Calculated properties

r²SCAN run on hexagonal Sr3Ga5 (P63/mmc, #194) finished: bulk modulus = 44 GPa
HSEsol run on triclinic Cs12Pb11ZnBr24Cl12 (P1, #1) finished: net magnetic moment = 0.00 μB per atom
r2SCAN+rVV10 run on tetragonal CsAu2Bi2 (I4/mmm, #139), (105) slab (remark: perhaps lowered by a distortion) finished: surface energy = 0.40 J/m²
HSE06 run on orthorhombic Lu3SbO7 (Cmcm, #63) finished: complexity factor of the electrons in HSE06 = 1, electron mass in HSE06, in the lightest direction = 0.43 mₑ, electron mass in HSE06, in the heaviest direction = 0.45 mₑ, least vertical distance from the electrons' band to the next, near its edge, in HSE06 = 1.83 eV, assured complexity factor of the electrons in HSE06 = 1, assured density-of-states mass of the electrons in HSE06 = 0.43 mₑ
r2SCAN+U+rVV10 run on Mg4NiO4(OH)2 (P-3) (remark: the magnetic order is undecided) finished: net magnetic moment = 0.15 μB per atom
r²SCAN run on Sr2CoReO6 (I4/m), neutral O vacancy finished: change of the net moment by a vacancy = 2.42 μB
DD-r2SCANH with spin-orbit coupling run on tetragonal ordered Mg0.5Hg0.25Cd0.25S (I-4, #82) finished: calculated band gap = 3.35 eV
r²SCAN run on cubic Fe15Ir (Pm-3m, #221), He_i defect finished: binding energy of one added He atom = -4.10 eV, volume that one added He atom takes up = 8.1 Å³, change of the cell's net moment with one He atom added = 0.40 μB